At the transition-state theory on HSE06-D3(BJ)//r²SCAN+rVV10 level, the reaction O-[C3H9Si]* + HfCp(NMe2)3 → O-Hf(C5H5)(NMe2)2* + [C3H9Si]NMe2 (HfCp(NMe2)3 = (cyclopentadienyl)tris(dimethylamido)hafnium) at a full inhibitor layer of (dimethylamino)trimethylsilane (bound by SiMe3(NMe2) + H* → SiC3H9* + C2H7N; 2.5 per nm²) on amorphous HfO₂ with 6.7 OH/nm² (1.19 nm² supercell, gas pressure 10 Pa) (remark: not checked against measurements; a higher saddle may lie on the way; from a constrained structure, not a true saddle; one patch of a glass that a learned potential made; other bonds change too; the separated products may be too high; the true top may be higher; with estimated vibrations) shows a log10 of the net rate per site in s⁻¹, ignoring competing reactions (150 °C) of -28.3, a log10 of the net rate per site in s⁻¹, ignoring competing reactions (250 °C) of -24.2 and a log10 of the net rate per site in s⁻¹, ignoring competing reactions (350 °C) of -21.5. At the transition-state theory on r²SCAN+rVV10 level, the reaction HfCpCl3 → C5H4Cl3Hf* + H* (by C-H scission; HfCpCl3 = trichloro(cyclopentadienyl)hafnium) at a full inhibitor layer of acetylacetone (enol) (bound by Hacac → C5H7O2* + ½ H2; 2.5 per nm²) on Ru(0001) (clean surface) (1.57 nm² supercell, gas pressure 10 Pa) (remark: not checked against measurements; assumes that the H is carried off; the inhibitors move aside, over an unknown barrier; with estimated vibrations) shows a log10 of the net rate per site in s⁻¹, ignoring competing reactions (150 °C) of 3.2, a log10 of the net rate per site in s⁻¹, ignoring competing reactions (250 °C) of 2.2 and a log10 of the net rate per site in s⁻¹, ignoring competing reactions (350 °C) of 1.6. According to transition-state theory on optB88-vdW//r²SCAN+rVV10, the reaction O-H* + Ru(EtCp)(dmpd) → O-Ru(EtCp)* + Hdmpd (Ru(EtCp)(dmpd) = (2,4-dimethylpentadienyl)(ethylcyclopentadienyl)ruthenium) at a full inhibitor layer of bis(dimethylamino)dimethylsilane (bound by SiMe2(NMe2)2 + H* → SiC4H12N* + C2H7N; 2.1 per nm²) on amorphous SiO2 with 4.1 OH per nm² (1.45 nm² cell, gas at 10 Pa) (remark: not checked against measurements; one patch of a glass that a learned potential made; the slab has a lower form; with estimated vibrations) has a log10 of the net rate per site in s⁻¹, ignoring competing reactions (150 °C) of -12.5, a log10 of the net rate per site in s⁻¹, ignoring competing reactions (250 °C) of -9.1 and a log10 of the net rate per site in s⁻¹, ignoring competing reactions (350 °C) of -6.8. According to transition-state theory on optB88-vdW//r²SCAN+rVV10, the reaction O-H* + ZnEt2 → O-ZnEt* + C2H6 (ZnEt2 = diethylzinc) on amorphous Al₂O₃ with 7.2 OH/nm² (1.11 nm² supercell, gas pressure 10 Pa) (remark: r2SCAN+rVV10 missed its lab check on sticking probabilities; one patch of a glass that a learned potential made; the slab has a lower form) has a log10 of the net rate per site in s⁻¹, ignoring competing reactions (150 °C) of 4.4, a log10 of the net rate per site in s⁻¹, ignoring competing reactions (250 °C) of 4.2, a log10 of the net rate per site in s⁻¹, ignoring competing reactions (350 °C) of 3.9 and a log10 of the net rate per site in s⁻¹, ignoring competing reactions (450 °C) of 3.3. At the transition-state theory on r²SCAN+rVV10 level, the reaction AsH3 → AsH2* + H* (with the H going to the surface's N, opening one of the surface's Si-N bonds) on a-Si₃N₄ surface bearing 4.3 NH₂ groups and 4.3 NH groups per nm² (1.16 nm² supercell, gas pressure 10 Pa) (remark: this method missed its lab check on sticking probabilities; its edge-sharing tetrahedra may be unusually reactive; one patch of a glass that a learned potential made; the product can fall back, so it assumes a further step that takes 1 s; the slab has a lower form) shows a log10 of the net rate per site in s⁻¹, ignoring competing reactions (150 °C) of -11.8, a log10 of the net rate per site in s⁻¹, ignoring competing reactions (250 °C) of -11.8, a log10 of the net rate per site in s⁻¹, ignoring competing reactions (350 °C) of -11.7 and a log10 of the net rate per site in s⁻¹, ignoring competing reactions (450 °C) of -11.7. At the transition-state theory on ωB97M-V//r²SCAN+rVV10 level, the reaction O-H* + Hf(NO3)4 → O-Hf(NO3)3* + HNO3 on monoclinic ZrO₂(1̄11), hydroxylated (4.5 bridging OH per nm²) (1.33 nm² supercell, gas pressure 10 Pa) (remark: r2SCAN+rVV10 missed its lab check on sticking probabilities; a higher saddle may lie on the way; a lower path may exist; includes a rearrangement of the surface; the adsorbed molecule has a nearly broken bond; the saddle may be that of another motion) shows a log10 of the net rate per site in s⁻¹, ignoring competing reactions (150 °C) of -13.7, a log10 of the net rate per site in s⁻¹, ignoring competing reactions (250 °C) of -7.5, a log10 of the net rate per site in s⁻¹, ignoring competing reactions (350 °C) of -3.2 and a log10 of the net rate per site in s⁻¹, ignoring competing reactions (450 °C) of -0.2. According to transition-state theory on rev-vdW-DF2//r²SCAN+rVV10, the reaction Si-H* + SiMe3(NMe2) → Si-NMe2* + SiHMe3 (SiMe3(NMe2) = (dimethylamino)trimethylsilane) on 4H-SiC(0001), with one H on each top Si atom (0.98 nm² cell, gas at 10 Pa) (remark: this method missed its lab check on sticking probabilities; on the hexagonally stacked one of this polytype's two terraces; with estimated vibrations) has a log10 of the net rate per site in s⁻¹, ignoring competing reactions (150 °C) of -39.2, a log10 of the net rate per site in s⁻¹, ignoring competing reactions (250 °C) of -32.2, a log10 of the net rate per site in s⁻¹, ignoring competing reactions (350 °C) of -27.4 and a log10 of the net rate per site in s⁻¹, ignoring competing reactions (450 °C) of -24.0. At the transition-state theory on r²SCAN+rVV10 level, the reaction [C4H9S]* + Hf(MeCp)2Me(OMe) → Me* + [C4H9S]Hf(MeCp)2(OMe) (Hf(MeCp)2Me(OMe) = methoxo(methyl)bis(methylcyclopentadienyl)hafnium) at a full inhibitor layer of butanethiol (bound by BuSH → C4H9S* + ½ H2; 6.1 per nm²), less one molecule per cell, on Cu(111) (clean surface) (1.48 nm² supercell, gas pressure 10 Pa) (remark: not checked against measurements; from a constrained structure, not a true saddle; the final products' energy is unknown; with estimated vibrations) shows a log10 of the net rate per site in s⁻¹, ignoring competing reactions (150 °C) of -43.9, a log10 of the net rate per site in s⁻¹, ignoring competing reactions (250 °C) of -36.1 and a log10 of the net rate per site in s⁻¹, ignoring competing reactions (350 °C) of -30.9. At the transition-state theory on ωB97M-V//r²SCAN+rVV10 level, the reaction Ge-H* + Hf(NMe2)4 → Ge-Hf(NMe2)3* + HNMe2 (Hf(NMe2)4 = tetrakis(dimethylamido)hafnium) on Si0.5Ge0.5(100)-(2×1), with one H on each dimer atom (1.22 nm² cell, gas at 10 Pa) (remark: r2SCAN+rVV10 missed its lab check on sticking probabilities; one random arrangement of the alloy) shows a log10 of the net rate per site in s⁻¹, ignoring competing reactions (150 °C) of -0.3, a log10 of the net rate per site in s⁻¹, ignoring competing reactions (250 °C) of -0.7, a log10 of the net rate per site in s⁻¹, ignoring competing reactions (350 °C) of -1.0 and a log10 of the net rate per site in s⁻¹, ignoring competing reactions (450 °C) of -1.2. At the transition-state theory on optB88-vdW//r²SCAN+rVV10 level, the reaction O-H* + MoO2Cl2 → O-MoO2Cl* + HCl at a full inhibitor layer of (dimethylamino)trimethylsilane (bound by SiMe3(NMe2) + H* → SiC3H9* + C2H7N; 3.9 per nm²) on amorphous Ta₂O₅ with 4.7 OH/nm² (1.27 nm² supercell, gas pressure 10 Pa) (remark: not checked against measurements; from a constrained structure, not a true saddle; one patch of a glass that a learned potential made; the constraint may raise the top; the slab has a lower form; the true top may be higher; with estimated vibrations) shows a log10 of the net rate per site in s⁻¹, ignoring competing reactions (250 °C) of -22.5, a log10 of the net rate per site in s⁻¹, ignoring competing reactions (400 °C) of -17.9 and a log10 of the net rate per site in s⁻¹, ignoring competing reactions (550 °C) of -14.9. At the transition-state theory on optB88-vdW//r²SCAN+rVV10 level, the reaction CF3COOH → C2OF3* + O* + H* (in which further bonds part too) on W(110) (clean surface) (1.13 nm² supercell, gas pressure 10 Pa) (remark: r2SCAN+rVV10 missed its lab check on sticking probabilities; other bonds change too) shows a log10 of the net rate per site in s⁻¹, ignoring competing reactions (150 °C) of 4.4, a log10 of the net rate per site in s⁻¹, ignoring competing reactions (250 °C) of 4.3, a log10 of the net rate per site in s⁻¹, ignoring competing reactions (350 °C) of 4.3 and a log10 of the net rate per site in s⁻¹, ignoring competing reactions (450 °C) of 4.3. According to transition-state theory on optB88-vdW//r²SCAN+rVV10, the reaction [C4H9S]* + MoCl5 → Cl* + [C4H9S]MoCl4* at a full inhibitor layer of butanethiol (bound by BuSH → C4H9S* + ½ H2; 5.6 per nm²) on bare TiN(100) (1.78 nm² cell, gas at 10 Pa) (remark: not checked against measurements; from a constrained structure, not a true saddle; in the adsorbed product the ligand only bridges to the surface; other bonds change too; the adsorbed precursor is ionized, so this holds only at about one per cell; the product can fall back, so it assumes a further step that takes 1 s; the reference layer relaxed to a lower form; the top may be a constrained point on the way into the layer; with estimated vibrations) has a log10 of the net rate per site in s⁻¹, ignoring competing reactions (250 °C) of -20.5, a log10 of the net rate per site in s⁻¹, ignoring competing reactions (400 °C) of -19.2 and a log10 of the net rate per site in s⁻¹, ignoring competing reactions (550 °C) of -18.4. At the transition-state theory on optB88-vdW//r²SCAN+rVV10 level, the reaction HfCp(NMe2)3 → Hf(C5H5)(NMe2)2* + NMe2* (HfCp(NMe2)3 = (cyclopentadienyl)tris(dimethylamido)hafnium) on bare Mo(110) (1.12 nm² cell, gas at 10 Pa) (remark: r2SCAN+rVV10 missed its lab check on sticking probabilities; crowded by its periodic images; with estimated vibrations) shows a log10 of the net rate per site in s⁻¹, ignoring competing reactions (150 °C) of 4.1, a log10 of the net rate per site in s⁻¹, ignoring competing reactions (250 °C) of 4.0, a log10 of the net rate per site in s⁻¹, ignoring competing reactions (350 °C) of 3.6 and a log10 of the net rate per site in s⁻¹, ignoring competing reactions (450 °C) of 3.1. At the transition-state theory on HSE06-D3(BJ)//r²SCAN+rVV10 level, the reaction [C2H3O2]* + Hf(NMe2)4 → NMe2* + [C2H3O2]Hf(NMe2)3* (Hf(NMe2)4 = tetrakis(dimethylamido)hafnium) at a full inhibitor layer of acetic acid (bound by AcOH + OH* → C2H3O2* + H2O; 5.7 per nm²) on wurtzite CoO(0001) with 5.7 bridging OH per nm² (a model of native cobalt oxide) (1.40 nm² supercell, gas pressure 10 Pa) (remark: not checked against measurements; an unconfirmed saddle; the product can fall back, so it assumes a further step that takes 1 s; with estimated vibrations) shows a log10 of the net rate per site in s⁻¹, ignoring competing reactions (150 °C) of -24.0, a log10 of the net rate per site in s⁻¹, ignoring competing reactions (250 °C) of -23.0 and a log10 of the net rate per site in s⁻¹, ignoring competing reactions (350 °C) of -22.2. At the transition-state theory on r²SCAN+rVV10 level, the reaction C2H5O* + H2 → EtOH + H* at a full inhibitor layer of ethanol (bound by EtOH + OH* → C2H5O* + H2O; 4.1 per nm²) on amorphous TiO2 with 4.1 OH per nm² (1.46 nm² cell, gas at 10 Pa) (remark: this method missed its lab check on layers' densities and losses; one patch of a glass that a learned potential made; the loss may only thin the layer) shows a log10 of the net rate per site in s⁻¹, ignoring competing reactions (150 °C) of -13.3, a log10 of the net rate per site in s⁻¹, ignoring competing reactions (250 °C) of -10.2, a log10 of the net rate per site in s⁻¹, ignoring competing reactions (350 °C) of -8.2 and a log10 of the net rate per site in s⁻¹, ignoring competing reactions (450 °C) of -6.8.